{"formula": "ZrSi7C8", "sg": "Pm", "xc": "GFN1-xTB (tight binding)", "effective mass of electrons [m_0]": 2.40}
{"formula": "MgCd2SnO4", "sg": "Amm2", "case": "+2% uniaxial strain along [010]", "xc": "optB86b-vdW", "effective mass of electrons [m_0]": 0.38}
{"formula": "NbVLi2O6", "sg": "R3", "xc": "r2SCAN meta-GGA", "remark": "doubtful", "effective mass of electrons [m_0]": 2.24}
{"formula": "NbTaNa2O6", "sg": "R3", "case": "+1% (0001) biaxial strain", "xc": "r2SCAN meta-GGA", "effective mass of electrons [m_0]": 0.73}